Computed values

1. CaCuSeF (P4/nmm): r2SCAN+rVV10 modulus of rigidity 36 GPa, modulus of elasticity 95 GPa
2. Ba1 Ga3 Sn1 (I4mm, No. 107): r2SCAN+rVV10 modulus of rigidity 25 GPa, modulus of elasticity 66 GPa
3. Ga1 La5 Sn2 (I4/mcm, No. 140): DFT (r2SCAN) modulus of rigidity 19 GPa, modulus of elasticity 50 GPa
4. Na1 P2 S6 Sb1 (P2_1, No. 4): r2SCAN+rVV10 modulus of rigidity 12 GPa, modulus of elasticity 31 GPa
5. Ba1 Cu2 Ge1 S4 (P3_121, No. 152): r2SCAN+rVV10 modulus of rigidity 34 GPa, modulus of elasticity 88 GPa
6. O3 Pd1 Sr2 (C2/c, No. 15): DFT (r2SCAN) modulus of rigidity 49 GPa, modulus of elasticity 128 GPa
7. Ba1 C4 O4 (I4/mcm, No. 140): r2SCAN+rVV10 modulus of rigidity 20 GPa, modulus of elasticity 53 GPa
8. Ge2 Rh1 Y1 (Immm, No. 71): DFT (r2SCAN) modulus of rigidity 55 GPa, modulus of elasticity 143 GPa